DFT results

| Crystal | Case | Functional | Remark | Result |
|---|---|---|---|---|
| Si(100)-(2×1) with one OH and one H on each dimer, all OH on the same side of the dimer row | etch step (*Si)2(*SiH)Si(OH) + HF(g) + H2O(g) → (*Si)2(*SiH)SiF + H2O(g) + H2O(g) (HF replacing OH, with H2O as the proton's relay), 1.18 nm² cell | transition-state theory on r2SCAN+rVV10 | this method missed its lab check on barriers; a higher saddle may lie on the way; the products lie above the transition state | log10 of the rate constant of crossing the barrier in s⁻¹ (from the adsorbed state, 25 °C) -0.2; log10 of the rate constant of crossing the barrier in s⁻¹ (from the adsorbed state, 250 °C) 4.8; log10 of the rate constant of crossing the barrier in s⁻¹ (from the adsorbed state, 600 °C) 7.3 |
| otherwise H-passivated Si(001)-2×1 surface | reaction SiH2Cl2(g) → SiHCl2* + H* (dissociative adsorption) at the two atoms of one dimer (bare Ge and bare Ge), 2.36 nm² cell | transition-state theory on ωB97M-V//r2SCAN+rVV10 | r2SCAN+rVV10 missed its lab check on barriers | log10 of the rate constant of crossing the barrier in s⁻¹ (from the adsorbed state, 800 °C) 8.8; log10 of the rate constant of crossing the barrier in s⁻¹ (from the adsorbed state, 1000 °C) 9.3 |
| α-cristobalite SiO2(101) with 4.9 single silanols per nm² | reaction O-H* + Hf(MeCp)2Me(OMe) → O-Hf(MeCp)Me(OMe)* + MeCpH (first ligand exchange), 1.63 nm² cell | transition-state theory on r2SCAN+rVV10 | this method missed its lab check on barriers | log10 of the rate constant of crossing the barrier in s⁻¹ (from the adsorbed state, 100 °C) -3.1; log10 of the rate constant of crossing the barrier in s⁻¹ (from the adsorbed state, 200 °C) 0.3; log10 of the rate constant of crossing the barrier in s⁻¹ (from the adsorbed state, 300 °C) 2.4; log10 of the rate constant of crossing the barrier in s⁻¹ (from the adsorbed state, 400 °C) 3.9 |